Computed values

## elementary step N₂H₄* → NH₂NH* + H* on (CH₃)₃CN-covered Mo(110) with 1.7 preadsorbed (CH₃)₃CN per nm², 1.75 nm² surface supercell
harmonic transition-state theory on rev-vdW-DF2 results
remark: this method missed its lab check on clean surfaces' barriers; any barrier to entering the layer is left out
log10 of the reactive sticking coefficient at 300 °C, neglecting site blocking by the layer: 0.0

## PtAl (P2₁3, cubic), Al on Pt's site paired with interstitial Pt, lowest-energy configuration found
r2SCAN results
Ω_rel (supercell size: 128 sites): 25.5 Å³

## amorphous InGaZnO4 (cooled at 270 K/ps), Zn atom (neighbours O at 1.92, 1.92, 1.95 and 2.11 Å; H at 1.70 Å; nearest metal Ga at 2.74 Å; 1.7 Å from the defect) at interstitial H (charge 0; as H on metal; nearest metals Zn at 1.7 Å, Ga at 2.4 Å, Zn at 2.5 Å, Ga at 2.8 Å and In at 3.0 Å)
r2SCAN results
remark: a learned potential made the glass; the structure isn't a minimum in HSE06; the isotropic part lacks core polarization; this form is never the stable one in HSE06
isotropic ⁶⁷Zn hyperfine coupling constant: -49.6 MHz
smallest-magnitude principal value of the ⁶⁷Zn hyperfine tensor: -34.2 MHz
principal value of A(⁶⁷Zn) with the second-largest magnitude: -45.8 MHz
largest-magnitude principal value of the ⁶⁷Zn hyperfine tensor: -68.6 MHz

## Ca₃Au (Pnma, orthorhombic), at the r2SCAN equilibrium geometry, lattice constants ordered c < a < b
HSE06 results
average carrier speed at the Fermi level: 4.78 ×10⁵ m/s

## dissociation step *SiH₃SiH₂ → *SiH₃ + *SiH₂ on the (111) facet of Cu
harmonic transition-state theory on r2SCAN+rVV10//rev-vdW-DF2 results
remark: the same calculation in rev-vdW-DF2 missed its lab check on barriers
log10 of the forward rate coefficient in s⁻¹ at 200 °C: 11.0
log10 of the forward rate coefficient in s⁻¹ at 300 °C: 11.4
log10 of the forward rate coefficient in s⁻¹ at 400 °C: 11.6
log10 of the site-normalized backward rate constant in s⁻¹ at unit coverages, 300 °C: 11.0

## C2 on the (0001) surface of ruthenium precovered with 3.9 oxygen atoms per nm², 1.02 nm² surface supercell
rev-vdW-DF2 results
remark: this method missed its lab check on clean surfaces
formation energy relative to CH₄(g) and H₂(g): 3.59 eV
ΔE_ads relative to the clean surface (positive = weaker adsorption): 0.65 eV

## Ru_Al substitutional defect at the Σ7 (321)[1̄11] symmetric tilt GB in RuAl (CsCl type), antisite on the Al sublattice, 2.8 Å from the boundary plane, areal density 1/1.00 nm⁻²
r2SCAN results
remark: not checked against measurements
solute binding energy relative to a substitutional site in bulk RuAl, negative if bound: 0.00 eV

## a-SiO₂ (4.1 OH/nm²), reaction [CHO2]* + HfCp(NMe2)3 → NMe2* + [CHO2]Hf(C5H5)(NMe2)2 (HfCp(NMe2)3 = (cyclopentadienyl)tris(dimethylamido)hafnium) at a full inhibitor layer of HCOOH (bound by HCOOH + OH* → CHO2* + H2O; 4.1 per nm²), less one molecule per cell,, 1.45 nm² surface unit cell
r2SCAN+rVV10 results
remark: not checked against measurements; from a constrained structure, not a true saddle; one patch of a glass that a learned potential made; the slab has a lower form
E_TS − E(separated reactants): -0.44 eV
activation barrier from the adsorbed state: 0.62 eV

## 4H-SiC (P6₃mc, hexagonal), Hᵢ–Cl_C center, 4H polytype, charge +1, C1 symmetry, local vibrational mode: the highest of 3, mainly a stretch of Si-H
r2SCAN results
harmonic frequency shift on replacing the defect's hydrogen with deuterium: -657.0 cm⁻¹
ratio of harmonic wavenumbers before and after replacing the H atom in the defect with deuterium: 1.397

## the sublimation Mo2Cl10(s) → Mo2Cl10(g), molecular crystal, space group Pnma, 4 formula units per primitive cell
rev-vdW-DF2 results
remark: this method missed its lab check on differences between like compounds; probably too high, as the crystal has no thermal expansion or disorder; the crystal's vibrations may need more k-points; the crystal's electronic state is unsure
entropy of sublimation at 298 K and 1 bar: 206 J/(mol K)

## zinc-blende GaAs, gallium-vacancy-assisted migration of gallium-site germanium, path: the lowest for long-range travel, charge -2
r2SCAN results
remark: a rival form or path lies close; this method missed its lab check
migration barrier at a hydrostatic volumetric strain of -1.5%: 2.228 eV
migration barrier at a hydrostatic volumetric strain of +1.5%: 2.210 eV
activation energy for migration in the most favorable orientation, (001) biaxial strain of -2%: 2.032 eV
activation energy for migration in the most favorable orientation, (001) biaxial strain of +2%: 2.075 eV
minimum hopping barrier among orientations at ε = -1% under uniaxial stress σ ∥ [110]: 2.163 eV
minimum hopping barrier among orientations at ε = +1% under uniaxial stress σ ∥ [110]: 2.182 eV

## Co at the Cu(111)/Ta-terminated rock-salt TaN(111) coincidence interface, 0.72 nm² of interface per solute atom, surface cell ratio 13:9, relative rotation 13.9°, residual TaN strain -2.3% / -2.3%
PBEsol results
remark: the same calculation in r2SCAN missed its lab check; an idealized interface, with no sites tried inside the TaN; the partner has distorted; the conductor would break within itself first
change in Griffith work of interfacial separation per solute atom (Rice-Wang, negative if embrittling), solute on the copper fracture surface: 0.44 eV

## partially F-substituted Si(100)-(2×1):Cl (one Cl per dimer atom, 0.8 Cl nm⁻² exchanged for F), surface unit cell of 1.18 nm²
RPBE//r2SCAN+rVV10 results
remark: r2SCAN+rVV10 missed its lab check on level shifts
shift of the vacuum level from the unmodified surface, relative to the potential deep in the slab: 0.05 eV

## gaseous Hf(MeCp)Me, name: methyl(methylcyclopentadienyl)hafnium
binary-encounter-Bethe (BEB) theory on Hartree-Fock orbitals with an ωB97M-V threshold results
remark: not checked against measurements; Hartree-Fock's electronic state may differ from DFT's; spin-contaminated
total ionisation cross section σ_ion for 8 eV electrons: 0.822 Å²
total ionisation cross section σ_ion for 10 eV electrons: 2.02 Å²
total ionisation cross section σ_ion for 12 eV electrons: 3.70 Å²
total ionisation cross section σ_ion for 15 eV electrons: 6.07 Å²
total ionisation cross section σ_ion for 20 eV electrons: 10.7 Å²
total ionisation cross section σ_ion for 30 eV electrons: 17.0 Å²

## gaseous Al(O2CH)2⁻, singlet, rearranged, anion of: bis(formato)aluminium
ωB97X-D3(BJ) results
vibrational zero-point energy: 1.261 eV

## pseudomorphic V overlayer on Hf(0001)
r2SCAN+rVV10 results
remark: this method missed its lab check on wetting; the slab's magnetism may be an artefact
energy per atom to add ML 1, referenced to strain-free bulk metal (negative if wetting): 0.44 eV
energy per atom to add ML 2, referenced to strain-free bulk metal: 0.35 eV
energy per atom to add ML 3, referenced to strain-free bulk metal: 0.42 eV
γ(1 ML/substrate) − γ(bare substrate), with μ_metal = E_bulk: 0.80 J/m²
binding energy per atom of the first monolayer relative to free atoms (positive = bound): 4.47 eV
energy change per atom on swapping the first monolayer with the substrate's outermost layer: 0.06 eV

## bare m-HfO₂(1̄11) with adsorbed SO₂, molecularly adsorbed at 0.76 per nm²
r2SCAN+rVV10 results
deformation energy of the surface: 1.96 eV
adsorbate distortion energy: 0.52 eV
interaction term of the adsorption energy, with adsorbate and surface in their deformed geometries: -4.95 eV
ΔE_c,nl on adsorption (nonlocal dispersion term): -0.32 eV
ΔZPE_ads: 0.08 eV
largest harmonic wavenumber of the adsorbed species: 986 cm⁻¹

## Cl on O's site in a stack of amorphous HfO₂ between TaN(001) electrodes, site coordinated to 3 Hf and 1 Ta, 2.0 Å from the electrode's surface plane at interface 1, 8.0×10¹³ cm⁻²
HSE06 results
remark: one site in one model; only its sign was checked against measurements
change in electron barrier height, ΔΦ_B,n (positive = higher EWF): -0.27 eV

## an O vacancy with added S near the interface of amorphous HfO2 on amorphous InGa3Zn2O8, 0.7 Å into the amorphous InGa3Zn2O8 from interface 1
HSE06 results
remark: one site in one model; the glass itself may hold the carrier; includes a wider rearrangement of the stack; this method missed its lab check
(+4/0) charge transition level above the a-InGa₃Zn₂O₈ VBM: 2.38 eV

## Pt (111), bare, reaction SiMe2(NMe2)2 → SiMe2(NMe2)* + NMe2* (SiMe2(NMe2)2 = bis(dimethylamino)dimethylsilane), 1.07 nm² surface unit cell
r2SCAN+rVV10 results
remark: its electronic state is in doubt
QTAIM charge of the reacting Si atom at the transition state: 2.65 e
QTAIM charge of the reacting N atom at the transition state: -1.03 e

## gaseous AlMe(NEt2), name: (diethylamido)(methyl)aluminium
ωB97M-V//ωB97X-D3(BJ) results
Al 3p contribution to the orbital occupied by the extra electron at the optimized anion geometry: 38 %
Al 3s contribution to the orbital occupied by the extra electron at the optimized anion geometry: 37 %
C 2p contribution to the orbital occupied by the extra electron at the optimized anion geometry: 9 %
contribution from outside the free atoms' occupied shells to the extra electron's orbital in the optimised anion: 6 %
excess-electron orbital RMS radius (optimised anion): 2.1 Å

## Ti-for-Al substitution at the (112)[11̄0] symmetric tilt grain boundary in the θ phase CuAl₂, Γ = 1/0.83 atoms/nm²
RPBE results
remark: not checked against measurements; the fracture surfaces are metastable
Rice-Wang ΔW_sep per solute, no solute migration to a better surface site after cleavage (< 0 embrittling): 1.45 eV

## bare (111)-oriented aluminum surface, Al atom (bonded to 3 Cl, and to Al of the surface) of intact adsorbed AlCl3, surface concentration Γ = 0.91 nm⁻²
RPBE ΔSCF on r2SCAN+rVV10 geometries results
remark: its lab check passed, but had no case like this
Al 2p3/2 BE (vs. E_F, one-point calibration to experiment): 73.95 eV
Al 2p3/2 CLS relative to the substrate component: 1.31 eV

## periodic stack of TiO₂ and ZrO₂ (100) layers sharing one rutile lattice, 1 and 3 cation planes in turn, stress-free, space group P2, the ideal rutile cell's axes, single domain at 0 K and fixed strain
r2SCAN+rVV10 with PBEsol's Born charges and ε∞ results
remark: this method missed its lab check; the cell is polar, so this may be a frozen ferroelectric's response; undoped rutile TiO2 comes out much too soft
finite-field dielectric constant along the stacking direction between ±1 MV/cm: 36.4
dielectric polarisation induced along the layer normal by a 1 MV cm⁻¹ field: 3.13 μC cm⁻²
energy storage density at 1 MV/cm perpendicular to the layers: 1.55 J/cm³